- orthorhombic YWN₂ [Pnma, #62], V(W)⁰ center: DFT-r2SCAN change in total supercell magnetisation on introducing a vacancy 0.00 μB
- monoclinic Th₂C₂Te [C2/m, #12]: DFT-HSE06 ρ 9.42 g/cm3, energy above the convex hull of competing phases 6 meV/atom